Crystal; Case; Method; Remark; Isotropic hyperfine coupling constant of ⁶⁷Zn [MHz]; Axial component (A∥ − A_iso)/2 of the ⁶⁷Zn hyperfine tensor [MHz]
corundum (Al2O3); substitutional La on the Al site complexed with substitutional Zn on the Al site, charge 0, spin 1/2, about C1 symmetry, nucleus: Zn with 4 O at 1.88 to 2.06 Å, part of the defect, 2.43 Å from the atom with the most spin; HSE06; the isotropic part lacks core polarization; -10.2; -0.91